Calculated properties

Calculations on LiNa2PSe4 (I-4) with PET-OMat-S (machine-learned potential) (remark: without LO-TO splitting) yield a maximum zone-center phonon frequency (no LO-TO splitting) of 404 cm^-1.
With rVV10, we obtain for C7H8N4Se (P21) (remark: doubtful: two programs disagree under rVV10) a harmonic average of the effective mass of holes over crystal directions of 3.186 m_e.